Computed values

formula; functional; remark; E − E(P3121) [meV/atom]
trigonal selenium; r2SCAN+D3(BJ); doubtful: it includes the strain energy of another functional's geometry; -0.01